{"formula": "In7BiSe20", "sg": "Cm, no. 8", "case": "(001) facet", "xc": "r²SCAN+rVV10", "surface energy γ [J/m2]": 0.22}
{"formula": "Ni5B2", "sg": "C2/c, no. 15", "case": "species: O2", "xc": "r2SCAN meta-GGA", "−ΔE_rxn for O2 uptake [eV per molecule]": 7.60, "first-step O2 uptake by mass [%]": 2.5}